Computed values

In₂CS (P3m1), neutral S_{In} center (4-fold site), supercell size: 36 atoms; PBEsol; total spin magnetic moment of the cell: 0.995 Bohr magnetons; maximum local spin moment: 0.114 Bohr magnetons
InGa₄P₃As₂ (R3m), (112̄0) surface, 8.0 Å thick layer; PBE; IP: 5.17 eV
BiSbSe₂Te (R3m); optB88-vdW; CBM effective mass: 0.12 m₀
Mg₂Cd₂SSeTe₂ (Pmm2); HSE03; theoretical VBM–CBM gap: 1.86 eV